Mg5HgTe6 (P3m1, No. 156) by MACE-MPA-0 (machine-learned potential) => mean atomic volume 35.0 Å³/atom
AgCuHgI4 (P222, No. 16), -1% biaxial strain in the (001) plane by PBE => mean atomic volume 37.3 Å³/atom
Cr3Pb (Pm-3n, No. 223) by PBEsol (remark: doubtful) => enthalpy of formation 0.63 eV atom⁻¹
Hf2TiVO8 (Cm, No. 8), -2.25% uniaxial strain along [001], other dimensions held by r2SCAN => net magnetization 0.08 Bohr magnetons per atom
ThCr2Si2-type BaPd2As2 (I4/mmm) by RPBE => mean atomic volume 22.6 Å³/atom
kesterite Cu2ZnSnO4 by PBE => wavenumber of the lowest-lying optical phonon at the Brillouin zone centre (negative if imaginary) -55.50 cm^-1
ScInN2 (Pna21, No. 33) by PBE => calculated density 5.108 g cm⁻³, average distance from each atom to its closest neighbor 2.127 Å, cell length a 6.167 Å, b 7.105 Å, lattice constant c 5.573 Å, mean bond length between the In site and its 4 nearest neighbours 2.192 Å
Sn2Si4C5Ge (Pm, No. 6), +0.5% uniaxial strain along [100] by PBE => cell length a 5.936 Å, b 3.324 Å, lattice constant c 8.461 Å, calculated density 4.799 g cm⁻³, average distance from each atom to its closest neighbor 1.977 Å, minimum first-shell distance around C 1.882 Å
LaYO3 (P3m1, No. 156) by PBE => calculated lowest direct bandgap 4.453 eV
LuFe2Ga (Pnma) by PBE => largest on-site spin moment 2.250 μB
BaCaZr2O6 (P4/mmm, No. 123) by HSE06@PBE => calculated E_gap 5.14 eV
Hf2Sn3O10 (Cmmm, No. 65) by AM05 => CBM effective mass 0.32 m_0
CuGaHfTiO6 (R3) by r2SCAN (remark: doubtful) => directionally averaged hole effective mass (harmonic mean) 4.675 m_0
KGaSe2 (I-42d, No. 122), +2.4% biaxial strain in the (001) plane by r2SCAN => calculated lowest direct bandgap 2.067 eV
Pd8Ge3Si (Pmm2, No. 25), at 16 GPa by r2SCAN => cell length a 4.220 Å, b 5.421 Å, lattice constant c 7.170 Å, calculated density 11.11 g cm⁻³, average distance from each atom to its closest neighbor 2.495 Å, minimum first-shell distance around Pd 2.372 Å
Nb2Te3Se, 2D sheet, on the lattice of Hf2Te3Se by r2SCAN => density of states within about 0.2 eV of the Fermi energy 0.973 states/eV per atom
W4S7Se (Pm, No. 6), +1% uniaxial strain along [010] by PBE+D3(BJ) (remark: doubtful) => CBM effective mass 0.64 m_0
Sc4IrCuAl2 (R-3m), -0.5% biaxial strain in the (0001) plane by PBE => density of states within about 0.2 eV of the Fermi energy 0.599 states/eV per atom, E(ε) − E(0) 0.668 meV per atom, average in-plane stress (tensile positive) -1.102 GPa
RbCdI3 (P63mc, No. 186) by r2SCAN => enthalpy of formation -1.24 eV atom⁻¹
TiF2Br2 (Cmmm, No. 65), +1.6% biaxial strain in the (010) plane, other dimensions held by MACE-MPA-0+D3(BJ) (machine-learned potential) => E(ε) − E(0) 5.424 meV per atom, average in-plane stress (tensile positive) 2.085 GPa
GeBi2Te4 (R-3m, No. 166), at 8 GPa by LDA (VWN) => calculated E_gap 0.31 eV; vs experimental value: GeBi2Te4 (trigonal, R-3m) at ambient pressure: band gap 0.19 eV
Si3Al (I4/mmm), at 8 GPa by PBE => cell length a 3.822 Å, lattice constant c 7.539 Å, calculated density 3.354 g cm⁻³, average distance from each atom to its closest neighbor 2.684 Å, mean bond length between the Si site and its 12 nearest neighbours 2.690 Å
Hg2Nb2O7 (Fd-3m) by PBE => wavenumber of the lowest-lying optical phonon at the Brillouin zone centre (negative if imaginary) -76.78 cm^-1
TaNbW2 (F-43m) by PBEsol => incompressibility 259 GPa